Calculated properties

Formula  Symmetry  Theory  Result
layered LiRhO2  R-3m  r²SCAN+SOC  spin splitting of the valence band 0.00 meV; linear spin-splitting coefficient for holes 0.00 eV Å; SOC-induced conduction-band spin splitting 0.00 meV; SOC-induced spin-splitting parameter α (conduction band) 0.00 eV Å
C14H17NO5  P21  r²SCAN+SOC  spin splitting of the valence band 0.00 meV; SOC-induced conduction-band spin splitting 0.00 meV
C24H24B2O6  P-1  r²SCAN+SOC  spin splitting of the valence band 0.00 meV; linear spin-splitting coefficient for holes 0.00 eV Å; SOC-induced conduction-band spin splitting 0.00 meV; SOC-induced spin-splitting parameter α (conduction band) 0.00 eV Å
Cs2Pd3Te4  Fmmm  r²SCAN+SOC  spin splitting of the valence band 0.00 meV; linear spin-splitting coefficient for holes 0.00 eV Å; SOC-induced conduction-band spin splitting 0.00 meV; SOC-induced spin-splitting parameter α (conduction band) 0.00 eV Å